Computed values

Ca3Ag2Al9 (Immm)
functional: DFT-r2SCAN
interband ε2 (0.5 eV): 42
interband ε2 (0.75 eV): 43
interband ε2 (1 eV): 34
interband ε2 (1.25 eV): 39
interband ε2 (1.5 eV): 46
interband ε2 (2 eV): 27

RhPd2Cu5 (I4/mmm)
functional: DFT-r2SCAN
interband ε2 (0.5 eV): 89
interband ε2 (0.75 eV): 53
interband ε2 (1 eV): 39
interband ε2 (1.25 eV): 30
interband ε2 (1.5 eV): 33
interband ε2 (2 eV): 21

Zr2TaAl (Pmmm)
functional: DFT-r2SCAN
interband ε2 (0.5 eV): 36
interband ε2 (0.75 eV): 32
interband ε2 (1 eV): 28
interband ε2 (1.25 eV): 32
interband ε2 (1.5 eV): 29
interband ε2 (2 eV): 25

Hf3ZrN2 (hafnium zirconium nitride) (#164)
functional: DFT-r2SCAN
interband ε2 (0.5 eV): 25
interband ε2 (0.75 eV): 16
interband ε2 (1 eV): 21
interband ε2 (1.25 eV): 20
interband ε2 (1.5 eV): 14
interband ε2 (2 eV): 15